Relaxed structures from a DFT study of Al on Si's site at the Si core of the basal 90° Shockley partial in SiC (P63mc)

They can include metastable forms and reference structures, such as a clean host or a free molecule. Learned potentials proposed many of the starting structures, and made any amorphous part.

The defect in the dipole's cell (AlC448Si447, charge -1), relaxed in r2SCAN:
896
Lattice="19.5304 -20.1947 -1.4829 17.7455 20.1947 1.5496 0 0 12.3107" pbc="T T T"
C 7.012 -2.98 -0.085
Si 5.334 -2.254 -0.104
C 19.105 -17.97 -0.037
Si 20.902 -17.345 -0.037
C 20.985 -15.451 -0.012
C 15.69 -15.425 -0.016
Si 17.462 -14.802 -0.01
Si 22.777 -14.826 -0.005
C 17.5 -12.909 0.013
C 22.815 -12.921 0.022
Si 15.736 -12.277 0.014
Si 21.042 -12.286 0.02
Si 26.389 -12.311 0.045
C 10.428 -10.416 0.025
C 15.736 -10.397 0.033
C 21.052 -10.392 0.04
Si 13.963 -9.78 0.034
Si 19.273 -9.76 0.041
Si 24.62 -9.744 0.048
C 8.648 -7.952 0.006
Si 10.42 -7.358 0.038
C 31.819 -5.319 0.026
Si 6.935 -4.853 -0.033
Si 28.179 -4.573 0.029
C 33.748 -2.812 -0.007
C 28.174 -2.605 -0.008
Si 31.978 -2.152 -0.024
C 26.4 -10.396 0.05
C 13.94 -7.901 0.052
C 19.249 -7.864 0.061
C 24.616 -7.83 0.064
C 29.976 -7.827 0.05
Si 15.696 -7.259 0.061
Si 21.022 -7.229 0.066
Si 26.401 -7.171 0.064
C 10.412 -5.508 0.062
C 15.642 -5.376 0.086
C 20.964 -5.339 0.089
C 26.386 -5.259 0.08
Si 12.138 -4.82 0.085
Si 17.391 -4.727 0.092
Si 22.736 -4.687 0.093
C 12.082 -2.935 0.133
C 17.273 -2.835 0.117
C 22.599 -2.796 0.133
Si 15.48 -2.219 0.126
Si 20.787 -2.188 0.125
Si 26.201 -2.079 0.127
C 20.567 -0.303 0.143
Si 18.767 0.322 0.132
Si 10.32 -2.408 0.157
C 15.252 -0.334 0.154
Si 13.427 0.278 0.199
Si 24.044 0.37 0.196
C 25.838 -0.212 0.305
C 9.897 -0.574 0.452
C 8.309 -0.559 1.101
C 29.619 -0.195 1.298
C 4.439 -2.876 1.446
Si 7.89 -2.392 1.441
Si 2.715 -2.214 1.449
C 2.933 -0.318 1.409
Si 4.76 0.293 1.363
Si 31.408 0.383 1.421
C 4.939 2.184 1.428
Si 6.778 2.768 1.437
Si 18.245 -17.334 1.504
C 23.658 -15.471 1.53
C 18.329 -15.442 1.526
Si 14.832 -14.779 1.527
Si 20.111 -14.812 1.531
C 14.857 -12.895 1.549
Si 7.767 -7.351 1.538
C 7.78 -5.495 1.521
C 31.005 -2.759 1.526
Si 34.675 -2.186 1.523
Si 29.206 -2.053 1.491
C 34.884 -0.291 1.486
Si 36.685 0.333 1.498
C 31.587 2.274 1.497
Si 33.359 2.88 1.51
Si 28.165 3.017 1.525
C 6.82 4.676 1.493
C 28.178 4.869 1.541
Si 29.947 5.448 1.538
C 12.208 9.777 1.549
Si 10.43 10.44 1.542
Si 15.777 10.407 1.55
C 15.802 12.309 1.528
C 21.1 12.284 1.533
Si 17.585 12.932 1.526
Si 22.872 12.887 1.535
Si 12.243 12.975 1.526
C 17.647 14.824 1.504
C 22.909 14.764 1.51
Si 14.102 15.485 1.501
Si 19.436 15.452 1.499
C 19.558 17.349 1.468
Si 17.814 17.995 1.468
C 20.152 -12.913 1.554
C 25.489 -12.945 1.576
Si 13.091 -12.274 1.551
Si 18.383 -12.283 1.555
Si 23.713 -12.293 1.566
C 13.088 -10.406 1.568
C 18.388 -10.395 1.575
C 23.726 -10.389 1.583
Si 11.313 -9.808 1.566
Si 16.614 -9.765 1.576
Si 21.943 -9.752 1.583
Si 27.292 -9.744 1.593
C 11.301 -7.946 1.577
C 16.587 -7.876 1.597
C 21.928 -7.85 1.602
C 27.297 -7.82 1.6
Si 13.053 -7.299 1.593
Si 18.352 -7.242 1.603
Si 23.708 -7.204 1.605
Si 29.08 -7.168 1.587
C 13.018 -5.425 1.62
C 18.292 -5.356 1.627
C 23.664 -5.307 1.627
C 29.096 -5.236 1.573
Si 9.542 -4.918 1.602
Si 14.751 -4.753 1.63
Si 20.052 -4.712 1.632
Si 30.925 -4.659 1.559
Si 25.448 -4.638 1.628
C 10.509 2.084 1.648
C 21.246 2.231 1.649
C 26.429 2.394 1.643
Si 12.303 2.769 1.648
Si 17.7 2.836 1.642
Si 22.986 2.877 1.648
C 12.236 4.672 1.604
C 17.613 4.726 1.613
C 22.918 4.764 1.614
Si 8.627 5.289 1.56
Si 14.02 5.331 1.604
Si 19.378 5.364 1.609
Si 24.661 5.434 1.6
C 8.636 7.219 1.554
C 13.992 7.239 1.579
C 19.338 7.258 1.585
C 24.641 7.305 1.58
C 29.954 7.32 1.559
Si 12.204 7.865 1.569
Si 17.558 7.879 1.579
Si 22.868 7.895 1.581
Si 28.179 7.92 1.563
C 17.551 9.771 1.557
C 22.856 9.768 1.564
Si 21.089 10.397 1.556
Si 26.397 10.379 1.567
C 9.557 -3.087 1.667
C 14.649 -2.86 1.663
C 19.924 -2.821 1.66
C 25.35 -2.74 1.682
Si 12.867 -2.261 1.682
Si 18.121 -2.202 1.659
Si 23.483 -2.157 1.67
C 17.915 -0.316 1.673
C 23.214 -0.276 1.724
Si 16.105 0.308 1.684
Si 21.416 0.337 1.684
C 15.935 2.202 1.652
C 12.575 -0.378 1.765
Si 10.705 0.185 1.892
Si 26.618 0.545 1.882
Si 7.492 0.206 2.748
Si 28.83 0.544 2.804
C 5.62 -0.36 2.874
C 19.105 -17.97 3.041
Si 20.902 -17.345 3.041
Si 6.935 -4.853 3.045
C 7.012 -2.98 2.993
Si 5.334 -2.254 2.973
C 32.239 -0.263 2.974
Si 2.074 0.321 2.957
Si 34.036 0.348 3.019
C 7.685 2.105 2.967
C 2.242 2.213 2.98
C 34.207 2.239 3.046
C 29.008 2.394 3.043
Si 4.056 2.827 2.975
Si 30.765 2.94 3.044
Si 5.931 5.334 3.033
C 14.98 14.84 3.043
C 20.291 14.807 3.043
Si 22.071 15.422 3.04
Si 16.781 15.465 3.039
C 16.902 17.363 3.013
C 20.985 -15.451 3.066
C 15.69 -15.425 3.062
Si 17.462 -14.803 3.068
Si 22.777 -14.826 3.073
C 17.5 -12.909 3.09
C 22.815 -12.921 3.099
Si 15.736 -12.277 3.091
Si 21.042 -12.285 3.098
Si 26.389 -12.312 3.122
C 10.428 -10.416 3.102
C 15.736 -10.398 3.111
C 21.052 -10.391 3.117
C 26.399 -10.397 3.128
Si 13.963 -9.78 3.111
Si 19.273 -9.759 3.118
Si 24.62 -9.744 3.126
C 8.648 -7.952 3.083
C 13.94 -7.901 3.129
C 19.249 -7.864 3.138
C 24.616 -7.829 3.142
C 29.975 -7.826 3.126
Si 10.42 -7.358 3.116
Si 15.696 -7.259 3.139
Si 21.023 -7.228 3.144
Si 26.401 -7.173 3.142
C 10.412 -5.508 3.14
C 31.817 -5.318 3.101
Si 28.18 -4.573 3.11
C 33.741 -2.812 3.067
C 28.173 -2.602 3.075
Si 31.968 -2.151 3.051
Si 9.544 2.693 3.139
C 9.528 4.626 3.118
C 14.934 4.71 3.149
C 25.543 4.834 3.139
C 30.812 4.816 3.072
Si 11.32 5.297 3.133
Si 16.709 5.353 3.146
Si 22.029 5.382 3.148
Si 27.299 5.464 3.092
C 11.311 7.22 3.11
C 16.671 7.252 3.121
C 21.994 7.269 3.124
C 27.294 7.327 3.101
Si 9.531 7.867 3.094
Si 14.885 7.872 3.114
Si 20.219 7.883 3.12
Si 25.519 7.912 3.114
C 9.538 9.788 3.082
C 14.883 9.771 3.092
C 20.207 9.768 3.099
C 25.511 9.774 3.107
Si 13.105 10.417 3.085
Si 18.438 10.403 3.092
Si 23.738 10.386 3.099
C 13.129 12.327 3.068
C 18.459 12.299 3.069
C 23.739 12.26 3.079
Si 14.921 12.944 3.064
Si 20.235 12.918 3.067
C 15.642 -5.376 3.164
C 20.966 -5.338 3.166
C 26.385 -5.256 3.156
Si 12.138 -4.82 3.163
Si 17.39 -4.728 3.17
Si 22.738 -4.689 3.173
C 12.083 -2.935 3.211
C 17.27 -2.835 3.195
C 22.614 -2.797 3.205
Si 10.32 -2.408 3.234
Si 15.479 -2.22 3.204
Si 20.789 -2.188 3.199
Si 26.221 -2.072 3.21
C 15.251 -0.334 3.232
C 20.571 -0.303 3.22
Si 18.768 0.322 3.209
C 13.243 2.17 3.2
C 18.602 2.215 3.185
C 23.864 2.263 3.194
Si 15.018 2.817 3.185
Si 20.356 2.85 3.182
Si 25.569 2.97 3.179
C 20.273 4.738 3.153
Si 13.426 0.278 3.277
Si 24.046 0.369 3.277
C 25.841 -0.214 3.382
C 9.897 -0.574 3.53
C 8.308 -0.559 4.179
C 29.622 -0.196 4.379
Si 4.76 0.293 4.441
C 4.439 -2.876 4.524
Si 7.89 -2.391 4.519
Si 2.715 -2.214 4.526
C 2.933 -0.318 4.487
Si 31.41 0.383 4.501
C 4.939 2.184 4.506
Si 6.778 2.768 4.515
C 19.559 17.349 4.545
Si 17.815 17.995 4.545
C 18.01 19.892 4.518
Si 18.245 -17.334 4.582
C 23.658 -15.471 4.608
C 18.329 -15.442 4.603
Si 14.832 -14.779 4.605
Si 20.111 -14.812 4.608
C 14.857 -12.895 4.627
C 20.152 -12.914 4.632
Si 13.091 -12.274 4.629
Si 18.383 -12.283 4.633
Si 23.713 -12.293 4.644
C 13.088 -10.406 4.646
Si 11.313 -9.808 4.644
Si 7.767 -7.351 4.616
C 7.78 -5.495 4.599
C 29.096 -5.238 4.65
Si 30.926 -4.66 4.637
C 31.006 -2.76 4.603
Si 34.675 -2.186 4.598
Si 29.207 -2.055 4.579
C 34.884 -0.291 4.563
Si 36.685 0.333 4.575
C 31.587 2.274 4.575
Si 33.359 2.88 4.587
Si 28.165 3.016 4.605
C 6.82 4.676 4.571
C 28.178 4.868 4.619
Si 8.627 5.288 4.638
Si 29.947 5.448 4.616
C 8.636 7.219 4.632
C 29.954 7.319 4.637
Si 12.204 7.865 4.647
Si 28.179 7.919 4.641
C 12.207 9.777 4.627
C 17.551 9.771 4.634
C 22.856 9.767 4.641
Si 10.43 10.44 4.62
Si 15.777 10.407 4.627
Si 21.089 10.397 4.634
Si 26.397 10.379 4.644
C 15.802 12.309 4.606
C 21.1 12.284 4.611
Si 17.585 12.931 4.604
Si 22.872 12.887 4.613
Si 12.243 12.975 4.603
C 17.648 14.824 4.581
C 22.909 14.764 4.588
Si 14.101 15.485 4.577
Si 19.437 15.452 4.577
C 25.489 -12.945 4.654
C 18.388 -10.395 4.653
C 23.726 -10.389 4.66
Si 16.614 -9.765 4.654
Si 21.943 -9.752 4.661
Si 27.292 -9.745 4.67
C 11.301 -7.946 4.655
C 16.587 -7.876 4.674
C 21.927 -7.85 4.68
C 27.298 -7.821 4.676
Si 13.053 -7.299 4.67
Si 18.351 -7.242 4.681
Si 23.708 -7.205 4.685
Si 29.081 -7.169 4.664
C 13.018 -5.425 4.698
C 18.292 -5.356 4.704
C 23.664 -5.308 4.705
Si 9.542 -4.918 4.68
Si 14.751 -4.753 4.708
Si 20.052 -4.712 4.71
Si 25.448 -4.64 4.708
C 9.557 -3.087 4.744
C 14.649 -2.86 4.741
C 19.924 -2.821 4.733
C 25.351 -2.742 4.733
Si 18.122 -2.202 4.734
Si 23.484 -2.158 4.749
C 17.915 -0.316 4.75
C 10.509 2.084 4.726
C 15.936 2.202 4.729
C 21.246 2.23 4.726
C 26.429 2.392 4.719
Si 12.303 2.769 4.726
Si 17.7 2.836 4.72
Si 22.986 2.876 4.727
C 12.236 4.672 4.682
C 17.613 4.726 4.69
C 22.918 4.763 4.69
Si 14.02 5.331 4.682
Si 19.378 5.364 4.687
Si 24.662 5.431 4.676
C 13.992 7.239 4.656
C 19.338 7.258 4.662
C 24.641 7.303 4.657
Si 17.558 7.879 4.657
Si 22.868 7.894 4.658
Si 12.867 -2.261 4.76
C 12.575 -0.378 4.843
C 23.215 -0.276 4.802
Si 16.105 0.308 4.761
Si 21.418 0.337 4.763
Si 10.705 0.185 4.969
Si 26.62 0.543 4.969
Si 7.492 0.206 5.825
Si 28.831 0.54 5.887
C 5.62 -0.36 5.952
Si 2.074 0.321 6.034
C 7.685 2.105 6.045
C 19.105 -17.97 6.118
Si 20.902 -17.345 6.118
C 20.985 -15.451 6.143
C 15.69 -15.425 6.14
Si 17.462 -14.803 6.145
Si 6.935 -4.853 6.123
C 7.012 -2.98 6.071
C 33.748 -2.813 6.141
Si 5.334 -2.254 6.051
Si 31.979 -2.153 6.126
C 32.242 -0.263 6.052
Si 34.037 0.348 6.097
C 2.242 2.213 6.058
C 34.207 2.239 6.124
C 29.008 2.392 6.121
Si 4.056 2.827 6.053
Si 30.765 2.939 6.122
C 30.812 4.815 6.15
Si 5.931 5.334 6.111
C 13.129 12.327 6.144
C 18.459 12.299 6.146
Si 14.921 12.944 6.141
Si 20.235 12.918 6.145
C 14.98 14.84 6.119
C 20.291 14.807 6.121
Si 22.071 15.422 6.118
Si 16.781 15.465 6.115
C 16.902 17.363 6.088
Si 22.777 -14.826 6.15
C 17.5 -12.909 6.168
C 22.815 -12.921 6.177
Si 15.736 -12.278 6.169
Si 21.042 -12.286 6.175
Si 26.389 -12.312 6.2
C 10.428 -10.416 6.18
C 15.736 -10.398 6.188
C 21.052 -10.392 6.194
C 26.4 -10.396 6.206
Si 13.963 -9.78 6.189
Si 19.273 -9.76 6.196
Si 24.62 -9.744 6.204
C 8.648 -7.952 6.161
C 13.94 -7.901 6.207
C 19.249 -7.864 6.216
C 24.616 -7.831 6.219
C 29.976 -7.829 6.203
Si 10.42 -7.358 6.193
Si 15.696 -7.259 6.216
Si 21.022 -7.229 6.222
Si 26.401 -7.173 6.219
C 10.412 -5.508 6.217
C 15.642 -5.376 6.242
C 20.964 -5.34 6.243
C 26.386 -5.262 6.231
C 31.819 -5.32 6.176
Si 12.138 -4.82 6.241
Si 17.391 -4.728 6.247
Si 28.181 -4.575 6.19
C 28.177 -2.607 6.156
Si 9.544 2.693 6.216
C 9.528 4.626 6.196
C 14.934 4.709 6.227
C 20.273 4.738 6.23
C 25.543 4.836 6.215
Si 11.32 5.297 6.211
Si 16.709 5.353 6.224
Si 22.029 5.383 6.225
Si 27.299 5.464 6.17
C 11.311 7.219 6.188
C 16.671 7.251 6.199
C 21.994 7.27 6.2
C 27.294 7.327 6.178
Si 9.531 7.867 6.171
Si 14.885 7.872 6.192
Si 20.219 7.883 6.197
Si 25.519 7.911 6.192
C 9.538 9.787 6.159
C 14.883 9.771 6.17
C 20.207 9.768 6.176
C 25.511 9.774 6.184
Si 13.106 10.416 6.163
Si 18.438 10.403 6.169
Si 23.738 10.385 6.177
C 23.739 12.259 6.157
Si 22.736 -4.689 6.253
C 12.082 -2.935 6.289
C 17.273 -2.835 6.272
C 22.602 -2.797 6.277
Si 10.32 -2.408 6.312
Si 15.48 -2.22 6.282
Si 20.789 -2.188 6.274
Si 26.205 -2.084 6.293
C 15.252 -0.334 6.31
C 20.57 -0.303 6.296
Si 18.769 0.322 6.287
C 13.244 2.17 6.277
C 18.602 2.215 6.262
C 23.864 2.264 6.272
Si 15.019 2.817 6.263
Si 20.356 2.85 6.26
Si 25.569 2.971 6.257
Si 13.427 0.278 6.354
Si 24.046 0.368 6.359
C 25.837 -0.216 6.462
C 9.897 -0.574 6.607
C 8.308 -0.559 7.256
C 29.626 -0.201 7.457
Si 4.76 0.293 7.519
C 4.439 -2.876 7.602
Si 7.89 -2.392 7.597
Si 2.715 -2.214 7.604
C 2.933 -0.318 7.565
C 34.884 -0.292 7.641
Si 31.41 0.381 7.578
C 4.939 2.184 7.583
Si 6.778 2.768 7.593
C 6.82 4.676 7.649
C 19.558 17.349 7.622
Si 17.814 17.995 7.622
C 18.01 19.891 7.596
Si 18.245 -17.334 7.66
C 23.658 -15.471 7.685
C 18.329 -15.442 7.681
Si 14.832 -14.779 7.682
Si 20.111 -14.812 7.686
C 14.857 -12.895 7.704
C 20.152 -12.914 7.709
C 25.489 -12.945 7.732
Si 13.091 -12.273 7.706
Si 18.383 -12.283 7.71
Si 23.713 -12.292 7.722
C 13.088 -10.406 7.723
C 18.388 -10.395 7.73
C 23.726 -10.389 7.738
Si 11.313 -9.808 7.722
Si 16.614 -9.765 7.732
Si 21.942 -9.754 7.738
Si 27.291 -9.742 7.749
C 11.301 -7.946 7.732
Si 7.767 -7.351 7.694
Si 13.053 -7.299 7.748
Si 29.082 -7.169 7.74
C 7.78 -5.495 7.676
C 29.102 -5.246 7.723
Si 30.93 -4.66 7.712
C 31.029 -2.763 7.67
Si 34.675 -2.186 7.676
Si 29.232 -2.07 7.66
Si 36.685 0.333 7.653
C 31.587 2.273 7.653
Si 33.359 2.88 7.665
Si 28.163 3.017 7.682
C 28.179 4.87 7.697
Si 8.627 5.288 7.716
Si 29.947 5.449 7.694
C 8.636 7.219 7.71
C 13.992 7.239 7.734
C 19.338 7.258 7.74
C 24.641 7.303 7.734
C 29.954 7.32 7.714
Si 12.204 7.865 7.724
Si 17.559 7.879 7.734
Si 22.868 7.894 7.736
Si 28.179 7.919 7.719
C 12.208 9.777 7.704
C 17.551 9.771 7.712
C 22.856 9.767 7.719
Si 10.43 10.439 7.697
Si 15.777 10.407 7.705
Si 21.089 10.397 7.712
Si 26.397 10.379 7.722
C 15.802 12.309 7.683
C 21.1 12.284 7.689
Si 17.585 12.932 7.681
Si 22.872 12.886 7.69
Si 12.243 12.974 7.68
C 17.647 14.824 7.659
C 22.909 14.764 7.666
Si 14.102 15.485 7.654
Si 19.436 15.452 7.654
C 16.587 -7.876 7.752
C 21.925 -7.854 7.757
C 27.297 -7.817 7.755
Si 18.352 -7.242 7.758
Si 23.705 -7.207 7.763
C 13.018 -5.425 7.775
C 18.292 -5.356 7.781
C 23.657 -5.319 7.783
Si 9.542 -4.918 7.757
Si 14.751 -4.753 7.785
Si 20.053 -4.713 7.788
Si 25.437 -4.632 7.776
C 9.557 -3.087 7.822
C 14.649 -2.86 7.818
C 19.929 -2.82 7.813
C 25.303 -2.776 7.754
Si 12.867 -2.261 7.838
Si 18.125 -2.202 7.813
Si 23.498 -2.166 7.818
C 17.916 -0.316 7.827
Si 16.106 0.308 7.839
Si 21.421 0.335 7.84
C 10.509 2.084 7.804
C 15.936 2.201 7.807
C 21.245 2.23 7.803
C 26.43 2.399 7.793
Si 12.303 2.769 7.803
Si 17.7 2.836 7.797
Si 22.983 2.88 7.804
C 12.236 4.672 7.76
C 17.613 4.726 7.768
C 22.917 4.766 7.766
Si 14.02 5.331 7.759
Si 19.379 5.364 7.764
Si 24.662 5.431 7.754
C 12.576 -0.378 7.92
C 23.214 -0.278 7.881
Si 10.705 0.185 8.047
Si 26.605 0.545 8.059
Si 7.492 0.207 8.903
C 5.62 -0.36 9.03
Si 28.823 0.537 8.958
C 7.012 -2.98 9.148
Si 5.334 -2.254 9.128
C 32.242 -0.264 9.13
Si 2.074 0.321 9.112
C 7.685 2.105 9.123
C 2.242 2.213 9.135
Si 4.056 2.827 9.131
C 19.105 -17.97 9.196
Si 20.902 -17.345 9.196
C 20.985 -15.451 9.221
C 15.69 -15.425 9.217
Si 17.462 -14.803 9.223
Si 22.777 -14.826 9.228
C 17.5 -12.909 9.245
Si 15.736 -12.277 9.247
C 8.648 -7.952 9.239
Si 6.935 -4.853 9.2
C 33.748 -2.812 9.222
C 28.283 -2.638 9.217
Si 31.977 -2.154 9.206
Si 34.036 0.347 9.175
C 34.207 2.239 9.201
C 29.006 2.391 9.199
Si 30.763 2.938 9.199
C 30.812 4.815 9.227
Si 5.931 5.334 9.189
Si 27.299 5.465 9.247
Si 9.531 7.868 9.249
C 9.538 9.789 9.237
C 14.883 9.772 9.247
Si 13.105 10.417 9.241
Si 18.438 10.403 9.247
C 13.129 12.327 9.222
C 18.458 12.299 9.224
C 23.739 12.259 9.235
Si 14.92 12.945 9.219
Si 20.234 12.918 9.223
C 14.98 14.84 9.197
C 20.291 14.807 9.199
Si 22.071 15.422 9.196
Si 16.78 15.465 9.193
C 16.901 17.363 9.167
C 22.815 -12.921 9.255
Si 21.042 -12.286 9.253
Si 26.389 -12.311 9.278
C 10.428 -10.416 9.257
C 15.736 -10.397 9.266
C 21.052 -10.393 9.273
C 26.4 -10.396 9.284
Si 13.963 -9.78 9.266
Si 19.273 -9.76 9.274
Si 24.621 -9.742 9.281
C 13.94 -7.901 9.285
C 19.248 -7.864 9.294
C 24.617 -7.829 9.297
C 29.975 -7.827 9.282
Si 10.42 -7.358 9.271
Si 15.696 -7.259 9.294
Si 21.022 -7.229 9.299
Si 26.4 -7.159 9.298
C 10.412 -5.508 9.295
C 15.642 -5.376 9.319
C 20.964 -5.34 9.322
C 31.818 -5.318 9.257
C 26.386 -5.242 9.311
Si 12.139 -4.82 9.318
Si 17.391 -4.727 9.325
Si 22.738 -4.691 9.328
Si 28.199 -4.562 9.262
C 17.274 -2.835 9.35
C 18.602 2.215 9.34
C 23.853 2.276 9.349
Si 9.544 2.693 9.294
Si 15.019 2.817 9.34
Si 20.356 2.849 9.338
Si 25.566 2.968 9.334
C 9.528 4.626 9.273
C 14.934 4.709 9.305
C 20.273 4.738 9.308
C 25.543 4.836 9.293
Si 11.32 5.297 9.289
Si 16.709 5.353 9.301
Si 22.029 5.383 9.303
C 11.311 7.22 9.265
C 16.671 7.252 9.276
C 21.994 7.27 9.279
C 27.294 7.328 9.256
Si 14.885 7.872 9.27
Si 20.219 7.883 9.275
Si 25.519 7.912 9.269
C 20.207 9.768 9.254
C 25.511 9.774 9.262
Si 23.737 10.385 9.255
C 12.083 -2.935 9.366
C 22.617 -2.799 9.36
Si 10.32 -2.408 9.39
Si 15.481 -2.22 9.359
Si 20.798 -2.188 9.354
Al 26.256 -2.087 9.364
C 15.252 -0.334 9.387
C 20.571 -0.303 9.375
Si 13.427 0.278 9.432
Si 18.77 0.321 9.364
Si 24.044 0.382 9.438
C 13.244 2.17 9.355
C 25.812 -0.139 9.552
C 9.897 -0.574 9.685
C 8.309 -0.559 10.334
C 29.624 -0.199 10.533
C 2.933 -0.318 10.642
Si 4.76 0.293 10.597
Si 18.245 -17.334 10.737
C 4.439 -2.876 10.679
Si 7.89 -2.392 10.674
Si 2.715 -2.214 10.682
Si 29.231 -2.065 10.717
C 34.884 -0.292 10.719
Si 36.685 0.333 10.731
Si 31.409 0.382 10.655
C 4.939 2.184 10.661
C 31.587 2.273 10.73
Si 6.778 2.768 10.67
Si 33.359 2.88 10.742
C 6.821 4.676 10.726
C 17.647 14.824 10.737
C 22.909 14.764 10.743
Si 14.102 15.485 10.733
Si 19.436 15.452 10.732
C 19.558 17.349 10.7
Si 17.814 17.995 10.7
C 18.01 19.892 10.674
C 23.658 -15.471 10.763
C 18.329 -15.442 10.759
Si 14.832 -14.779 10.76
Si 20.111 -14.812 10.764
C 14.857 -12.895 10.782
C 20.152 -12.914 10.787
C 25.489 -12.945 10.809
Si 13.091 -12.273 10.784
Si 18.383 -12.283 10.788
Si 23.713 -12.292 10.799
C 13.088 -10.406 10.801
C 18.388 -10.395 10.808
C 23.726 -10.389 10.816
Si 11.313 -9.808 10.799
Si 16.614 -9.765 10.809
Si 21.942 -9.753 10.816
Si 27.291 -9.741 10.825
C 11.301 -7.946 10.81
C 16.587 -7.876 10.83
C 21.926 -7.853 10.835
C 27.297 -7.816 10.832
Si 7.767 -7.351 10.771
Si 13.053 -7.299 10.826
Si 18.352 -7.242 10.836
Si 23.706 -7.205 10.838
Si 29.081 -7.167 10.821
C 7.78 -5.495 10.754
C 29.101 -5.243 10.809
Si 9.542 -4.918 10.835
Si 30.929 -4.659 10.795
C 31.027 -2.761 10.768
Si 34.674 -2.186 10.756
Si 28.164 3.022 10.761
C 12.236 4.672 10.837
C 17.613 4.726 10.846
C 22.917 4.767 10.848
C 28.18 4.873 10.775
Si 8.627 5.289 10.793
Si 14.02 5.331 10.837
Si 19.379 5.364 10.842
Si 24.662 5.432 10.831
Si 29.948 5.45 10.771
C 8.636 7.22 10.787
C 13.992 7.239 10.812
C 19.338 7.258 10.817
C 24.641 7.304 10.812
C 29.955 7.321 10.792
Si 12.204 7.865 10.802
Si 17.558 7.879 10.812
Si 22.868 7.894 10.814
Si 28.179 7.92 10.796
C 12.208 9.777 10.782
C 17.551 9.771 10.79
C 22.856 9.768 10.796
Si 10.43 10.441 10.775
Si 15.777 10.407 10.783
Si 21.089 10.397 10.789
Si 26.397 10.379 10.8
C 15.801 12.309 10.761
C 21.1 12.284 10.766
Si 17.585 12.932 10.759
Si 22.872 12.887 10.768
Si 12.242 12.976 10.759
C 13.018 -5.425 10.853
C 18.292 -5.355 10.859
C 23.658 -5.316 10.86
Si 14.751 -4.753 10.863
Si 20.053 -4.712 10.865
Si 25.436 -4.624 10.871
C 9.557 -3.087 10.9
C 14.649 -2.86 10.896
C 19.929 -2.82 10.89
Si 12.867 -2.261 10.915
Si 18.125 -2.202 10.89
Si 23.493 -2.164 10.913
C 17.916 -0.316 10.905
Si 16.105 0.308 10.917
Si 21.417 0.335 10.92
C 10.509 2.084 10.881
C 15.936 2.201 10.884
C 21.244 2.231 10.883
C 26.43 2.414 10.885
Si 12.303 2.769 10.881
Si 17.7 2.836 10.875
Si 22.983 2.881 10.881
C 25.296 -2.767 10.972
C 12.576 -0.378 10.998
C 23.207 -0.277 10.96
Si 10.705 0.185 11.125
Si 26.603 0.56 11.108
Si 7.492 0.207 11.981
Si 28.823 0.543 12.03
C 5.62 -0.36 12.107
C 32.242 -0.263 12.209
Si 2.074 0.321 12.19
C 7.685 2.105 12.2
C 2.242 2.213 12.213
Si 4.056 2.827 12.208
C 16.901 17.363 12.245
Si 34.036 0.348 12.253
C 34.207 2.239 12.279
C 29.009 2.394 12.276
Si 30.765 2.94 12.276
C 30.813 4.816 12.305
Si 5.931 5.334 12.266
Si 27.299 5.466 12.324
C 11.311 7.22 12.343
C 27.294 7.328 12.334
Si 9.531 7.868 12.327
Si 14.885 7.873 12.347
Si 25.519 7.912 12.347
C 9.538 9.789 12.315
C 14.883 9.772 12.325
C 20.207 9.768 12.332
C 25.511 9.774 12.34
Si 13.105 10.417 12.318
Si 18.438 10.404 12.325
Si 23.737 10.386 12.332
C 13.129 12.328 12.301
C 18.458 12.299 12.302
C 23.739 12.259 12.312
Si 14.92 12.945 12.297
Si 20.234 12.918 12.301
C 14.98 14.84 12.276
C 20.291 14.807 12.276
Si 22.071 15.422 12.273
Si 16.78 15.465 12.272
C 13.244 2.17 12.433
C 18.601 2.216 12.419
C 23.863 2.266 12.426
Si 9.544 2.693 12.372
Si 15.019 2.817 12.418
Si 20.355 2.85 12.415
Si 25.567 2.977 12.414
C 9.528 4.626 12.351
C 14.934 4.709 12.382
C 20.273 4.739 12.387
C 25.541 4.841 12.374
Si 11.32 5.297 12.366
Si 16.709 5.353 12.379
Si 22.029 5.383 12.381
C 16.671 7.252 12.354
C 21.994 7.27 12.357
Si 20.219 7.884 12.353
C 18.01 19.892 13.752
